When the Co interstitial in zinc-blende cadmium sulphide (chemical potentials referenced to the elemental phases) is calculated with HSE06 (remark: a lower state may be missing; a hybrid suits this metal reservoir poorly; not checked against measurements), the formation energy with Fermi level in mid gap is -0.04 eV, the most stable charge with Fermi level in mid gap is 2 e, the formation energy with Fermi level at valence band top (charge +2) is -2.15 eV and the formation energy with Fermi level at valence band top (charge +1) is -0.70 eV.

We ran HSE06 on the Ni interstitial in Si (silicon) (chemical potentials referenced to the elemental phases) (remark: a lower state may be missing; a hybrid suits this metal reservoir poorly; not checked against measurements) and found that its formation energy with Fermi level in mid gap is 0.63 eV, its most stable charge with Fermi level in mid gap is 0.00 e and its formation energy with Fermi level at valence band top (charge 0) is 0.63 eV.

When O on S's site in 1T-HfS2 (P-3m1) (with the pure elements as reservoirs) is calculated with r2SCAN+rVV10 with HSE06 band edges (remark: not checked against measurements), the formation energy with Fermi level in mid gap is -2.41 eV and the most stable charge with Fermi level in mid gap is 0.00 e.

When a Br-on-Ge substitution in GeSi$_3$ (P-4m2, tetragonal) (chemically ordered alloy, elemental reservoirs (Δμ$_i$ = 0 for all species)) is calculated with rev-vdW-DF2 with HSE06 band edges (remark: not checked against measurements), the formation energy with Fermi level in mid gap is 2.60 eV and the most stable charge with Fermi level in mid gap is 1 e.